Formula; Space group; Case; Functional; Remark; Result
Zn3In2Ge3N8; Pm, monoclinic; neutral nitrogen vacancy (site 6 of 8), 32-atom supercell; DFT-r2SCAN; doubtful; calculated largest eigenvalue gap in the neighborhood of the Fermi level 0.959 eV
BaMg4In8; C2/m; neutral In interstitial, 26-atom cell; DFT-HSE06; doubtful; density of electronic states g(E) within roughly 0.4 eV on either side of the Fermi level 0.341 states/eV per atom
In3Ga4AlN8; R3m; Pb substituting for In (site 2 of 3), 1 in 9; DFT (LDA); -; calculated electronic gap between occupied and empty levels 0.000 eV
ZrNi2Ge3; I4/mmm; Sn substituting for Ge (7-fold site), 1 in 12; r²SCAN+rVV10; -; ΔE_sub 0.56 eV
TiPd2; -; thin film exposing the (001) face, ~9 Å thick, outermost Pd replaced by Au; DFT-HSE06; -; work function 5.20 eV
RbTl2Tb3S6; C2/m, monoclinic; -; MACE-MPA-0+D3(BJ) (machine-learned potential); -; θD from elastic constants 232.2 K
Fe2CoNi2; R-3m; (10-11) surface, 8.6 Å film; DFT-PBEsol; -; surface formation energy 2.77 J/m^2
AuAs2F12; P-1; Cl substituting for F (site 5 of 6), 1 in 24; r²SCAN+D4; doubtful: it includes the strain energy of another functional's geometry; ΔE_sub 1.34 eV